Computed values

[r²SCAN+rVV10 with HSE06 band edges] ML GeSe supported on HfN(100) (remark: the sheet didn't stay whole; this method failed a lab check: a barrier's change between two contacts, against spectra): electron Schottky barrier = 0.414 eV, hole Schottky barrier = 1.456 eV
[r²SCAN+rVV10 with HSE06 band edges] FeNi3(110)/cubic ZrO2(110) interface (remark: this method failed a lab check: a barrier's change between two metals on one substrate): electron Schottky barrier = 1.66 eV, hole Schottky barrier = 3.33 eV
[r²SCAN with HSE06 band edges] Rh2Si on a diamond(001) substrate (remark: this method failed its lab check): electron Schottky barrier = 4.48 eV, hole Schottky barrier = 0.81 eV
[r²SCAN+rVV10 with HSE06 band edges] film of In(101) on GaPO4(01−12): electron Schottky barrier = 1.86 eV
[r²SCAN with HSE06 band edges] NiSb on Ge(001) (remark: this method failed its lab check): electron Schottky barrier = 0.64 eV, hole Schottky barrier = 0.01 eV
[r²SCAN with hybrid band edges] a-Sc0.6Y0.4O1.5 on ML MoS2 (remark: a learned potential made the glass; this method failed its lab check): electron injection barrier = 3.191 eV, hole injection barrier = 0.532 eV
[r²SCAN+rVV10 with HSE06 band edges] film of Hf(0001) on polar orthorhombic hafnia-structured ZrO2(110): electron Schottky barrier = 1.14 eV
[r²SCAN+rVV10 with HSE06 band edges] film of Nb(110) on Al-ended LiAlO2(101): electron Schottky barrier = 2.70 eV
[r²SCAN+rVV10 with HSE06 band edges] film of W(110) on LiNbO3(11−20): electron Schottky barrier = 0.88 eV
[r²SCAN with HSE06 band edges] Zr2Ni on AlN(10-10) (remark: this method failed its lab check): electron Schottky barrier = 2.64 eV, hole Schottky barrier = 2.97 eV
[r²SCAN with HSE06 band edges] Hf5Sn3 on an AlGaSb2(001) substrate (remark: this method failed its lab check): electron Schottky barrier = 0.46 eV, hole Schottky barrier = 0.39 eV
[r²SCAN with HSE06 band edges] Hf5Sn3 on an AlN(000-1) substrate (remark: this method failed its lab check): electron Schottky barrier = 2.49 eV, hole Schottky barrier = 3.12 eV
[r²SCAN+rVV10 with HSE06 band edges] PtGe2(010)/InGaZnO4(11-20) interface (remark: this method failed a lab check: a barrier's change between two metals on one substrate): electron Schottky barrier = 0.12 eV, hole Schottky barrier = 2.87 eV
[r²SCAN with hybrid band edges] a-SrO on InAs (remark: a learned potential made the glass; this method failed its lab check): electron injection barrier = 2.475 eV, hole injection barrier = 1.414 eV
[r²SCAN+rVV10 with HSE06 band edges] Hf(10-10)/ZnGeN2(100) interface (remark: this method failed a lab check: a barrier's change between two metals on one substrate): electron Schottky barrier = 1.15 eV, hole Schottky barrier = 2.11 eV
[r²SCAN+rVV10 with HSE06 band edges] ML HfSe2 supported on Os(10-10) (remark: this method failed a lab check: a barrier's change between two contacts, against spectra): electron Schottky barrier = 0.34 eV, hole Schottky barrier = 0.796 eV
[r²SCAN with hybrid band edges] a-B0.9Hf0.1O0.94N0.4 on 4H-SiC (remark: a learned potential made the glass; this method failed a lab check: barrier for electrons): electron injection barrier = 2.443 eV
[r²SCAN with HSE06 band edges] Sc3In on a ZnO(000-1) substrate (remark: this method failed its lab check): electron Schottky barrier = -0.38 eV, hole Schottky barrier = 2.88 eV
[r²SCAN+rVV10 with HSE06 band edges] Cmcm ZrSi2(001) on P42/mnm TiO2(100) (remark: this method failed a lab check: a barrier's change between two metals on one substrate): electron Schottky barrier = 0.47 eV, hole Schottky barrier = 2.91 eV
[r²SCAN+rVV10 with HSE06 band edges] Ti2InN(0001)/Ga2Te5(100) interface (remark: this method failed a lab check: a barrier's change between two metals on one substrate): electron Schottky barrier = 0.75 eV, hole Schottky barrier = 0.75 eV
[r²SCAN+rVV10 with HSE06 band edges] Im-3m W(110) on P42/mnm GeO2(100) (remark: this method failed a lab check: a barrier's change between two metals on one substrate): electron Schottky barrier = 0.07 eV, hole Schottky barrier = 3.68 eV
[r²SCAN with hybrid band edges] a-Ga0.6Ca0.4O1.11N0.12 on GaN (remark: a learned potential made the glass; this method failed a lab check: barrier for electrons): electron injection barrier = 0.623 eV
[r²SCAN with HSE06 band edges] Na on a N-terminated diamond(110) substrate (remark: this method failed its lab check): electron Schottky barrier = 2.86 eV, hole Schottky barrier = 2.44 eV
[r²SCAN+rVV10 with HSE06 band edges] film of Co(0001) on BP(110): electron Schottky barrier = 1.24 eV